DFT results

formula	space group	functional	remark	magnetic moment [μ_B/atom]
CuGe₂Ti	I4/mmm	r2SCAN	-	0.0
rock-salt CNb	Fm-3m	r2SCAN+rVV10	-	0.0
I₂Se₂Ta	P-1	HSE06+D3	-	0.0
CaH₄N₂	C2/m	r2SCAN+rVV10	-	0.0
Sr2BiGaO6	I4/m	r2SCAN	-	0.0
B₂O₁₀Rb₂Si₃	Cc	r2SCAN	-	0.0
F₅NaO₂Sn₂	C2/m	r2SCAN+rVV10	-	0.0
enargite-type Cu₃PS₄	-	r2SCAN+rVV10	-	0.0
2H-AgGaO₂	P6₃/mmc	r2SCAN+rVV10	-	0.0
zircon-type CrNdO₄	-	PBEsol	4f moments left out; the magnetic order is undecided	0.2
C₃La₃Th₂	R-3m	r2SCAN+rVV10	the magnetic order is undecided	0.0
CuSb₂Tm	P4/nmm	r2SCAN	4f moments left out	0.0
K₃O₈ScV₂	P-3m1	r2SCAN	-	0.0
AlZn₄	P-3m1	PBEsol	-	0.0
F₆Na₂Pb	R-3	r2SCAN+rVV10	-	0.0
Ba3Lu2O5Se	P4/mmm	PBEsol	-	0.0
Ba₃Cu₂Li₃P₂	R3m	r2SCAN	-	0.1
GeNiPr	Pnma	r2SCAN	4f moments left out	0.0
Li₂O₂Zn	P-4m2	r2SCAN	-	0.0
Cd₂O₄Sn	Pbam	r2SCAN	-	0.0
As₂O₂₉Th₁₆	Fmm2	r2SCAN	-	0.0
AlIr₂Sc₂	C2/c	r2SCAN	-	0.0
BaLaI5	P21/m	r2SCAN+rVV10	-	0.0
NbSSe	P6₃/mmc	PBE	-	0.0